Calculated properties

## Ba7Ag(BO3)6 [P-1]
r²SCAN results
vibrational free energy F_vib at T = 50 K: 79 meV/atom
vibrational free energy F_vib at T = 100 K: 76 meV/atom
vibrational free energy F_vib at T = 200 K: 63 meV/atom
vibrational free energy F_vib at T = 298 K: 43 meV/atom
vibrational free energy F_vib at T = 600 K: -53 meV/atom
vibrational free energy F_vib at T = 1000 K: -232 meV/atom